crystal  space group  system  lab value  method  remark  result
ZnWN2  P63mc  -  -  r²SCAN  -  theoretical E<sub>g</sub> 0.00 eV
Sn2PbSi  I-42d  -  -  r²SCAN  without LO-TO splitting  highest phonon wavenumber at q = 0 (without LO–TO splitting) 324 cm^-1
CuFeO<sub>6</sub>Sr<sub>2</sub>  R-3  -  -  r2SCAN+SOC  -  DOS within ~0.2 eV of E<sub>F</sub> 0.425 states/eV per atom; highest spin magnetic moment among all atomic sites 2.668 μB; magnitude of the largest atomic orbital magnetic moment 0.043 μB
Au<sub>4</sub>Ca<sub>3</sub>P<sub>4</sub>Sr  C2/m  -  -  GGA-PBEsol  -  transverse elastic wave velocity in the polycrystal 2.262 km/s; Debye temperature from elastic wave velocities 273.0 K
AlNi<sub>2</sub>Sr  R-3m  -  -  SCAN+rVV10  -  DOS within ~0.2 eV of E<sub>F</sub> 0.538 states/eV per atom; mean magnitude of the group velocity on the Fermi surface 4.439 10⁵ m/s
Mg3BN3  P63/mmc  +3% uniaxial strain along [1-100]  -  r²SCAN  -  energy difference ΔE with respect to the unstrained lattice 4.098 meV atom⁻¹; uniaxial stress (+ tensile, − compressive) 3.625 GPa
Bi<sub>3</sub>Pt<sub>4</sub>SbSc<sub>4</sub>  P-43m  -  -  GGA-PBEsol  -  Hill-averaged shear modulus G<sub>H</sub> 49.51 GPa; E<sub>VRH</sub> 129.8 GPa; ω<sub>max</sub>(Γ) of the simulation cell 238.0 cm^-1; mixing enthalpy with respect to F-43m ScPtSb and F-43m ScPtBi 1.102 meV atom⁻¹; VRH Poisson's ratio 0.310; longitudinal wave speed c<sub>L</sub> in a polycrystal 4.092 km/s
AlCuRh<sub>2</sub>  P4/mmm  -  -  SevenNet-l3i5 (machine-learned potential)  without LO-TO splitting  highest phonon wavenumber at q = 0 (without LO–TO splitting) 274 cm^-1
cubic tin dioxide  Pa-3  -  SnO2 (rutile, P42/mnm): highest zone-centre phonon 782 cm⁻¹ (single crystal, B2g)  r²SCAN  without LO-TO splitting  highest phonon wavenumber at q = 0 (without LO–TO splitting) 656 cm^-1
InSeI  C2/m  -  -  DFT-LDA  doubtful: it relaxed to a cell whose proportions differ from the given one's by over 8%  direction-averaged hole mass m<sub>h</sub> (harmonic mean) 0.464 m0; Hill-averaged shear modulus G<sub>H</sub> 8.60 GPa; E<sub>VRH</sub> 22.70 GPa; VRH Poisson's ratio 0.320
NiRuSc<sub>2</sub>  Fm-3m  -  -  SOGGA11  -  heat of formation -0.55 eV/atom
Al<sub>3</sub>In<sub>4</sub>P<sub>6</sub>Sb  Cm  -  -  HSE  -  lowest zone-center optical phonon frequency (negative if imaginary) 56.75 cm^-1
MnMoN<sub>2</sub>  P6<sub>3</sub>/mmc  -  -  GGA-PBEsol  not the ground state  DOS within ~0.2 eV of E<sub>F</sub> 0.699 states/eV per atom; spin polarisation in the vicinity of the Fermi level -6.76 %; highest spin magnetic moment among all atomic sites 2.516 μB
AgCdCuGeS<sub>3</sub>Se  P1  -  -  GGA-PBEsol  -  compression modulus 69 GPa
Cd<sub>5</sub>MgTe<sub>6</sub>  R3  -  -  r²SCAN  -  V/N 35.0 Å³ per atom
In<sub>3</sub>Te<sub>4</sub>  R-3m  -1.5% uniaxial strain along [1-100]  -  BEEF-vdW  -  theoretical E<sub>g</sub> 0.00 eV